DFT results

At the PBEsol level, Y2Pd3ZnSi4 (space group P-4m2) (-2% biaxial strain in the (001) plane) shows a V/N of 16.6 Å³ per atom. At the r2SCAN level, NaLi2AcP2 (space group P-3m1) (+0.8% uniaxial strain along [0001]) shows a V/N of 20.3 Å³ per atom. At the PET-OMat-S (machine-learned potential) level, Ge2Si2C (space group Imm2) shows a V/N of 17.3 Å³ per atom. At the PET-MAD-S 1.6 (machine-learned potential) level, rhombohedral In5N3PAs (space group R3m, #160) shows a V/N of 19.6 Å³ per atom.